[LAK on r2SCAN geometries] amorphous In-Ga-Zn-O (In:Ga:Zn = 10:1:1), O atom (bonded to 3 In and 1 Ga at 1.99 to 2.24 Å), no defects, quench #3 (remark: such values missed their lab check; a learned potential made the glass): quadrupole coupling C_Q of ¹⁷O = 1.75 MHz
[LAK on r2SCAN geometries] amorphous InGaZnO₄, O atom (bonded to 1 In, 1 Ga and 1 Zn at 1.86 to 2.11 Å), no defects, quench #8 (remark: such values missed their lab check; a learned potential made the glass): quadrupole coupling C_Q of ¹⁷O = 4.07 MHz
[LAK on r2SCAN geometries] amorphous In-Ga-Zn-O (In:Ga:Zn = 1:1:2), O atom (bonded to 1 Ga and 2 Zn; 2.95 Å from the defect) at an O vacancy holding one H (charge -1; as H on metal; the missing O was bonded to 2 Ga and 1 Zn; nearest metals In at 1.8 Å, Zn at 2.1 Å, Ga at 2.7 Å, In at 3.0 Å and Ga at 3.1 Å) (remark: such values missed their lab check; a learned potential made the glass; it may ionize in a larger cell; metals trap two of the electrons, and in HSE06 such forms are almost never as stable as charge +1): quadrupole coupling C_Q of ¹⁷O = 5.49 MHz
[LAK on r2SCAN geometries] amorphous In-Ga-O with In:Ga = 1:1, O atom (bonded to 1 In and 2 Ga at 1.81 to 2.24 Å), no defects, quench #2 (remark: such values missed their lab check; a learned potential made the glass): quadrupole coupling C_Q of ¹⁷O = 4.61 MHz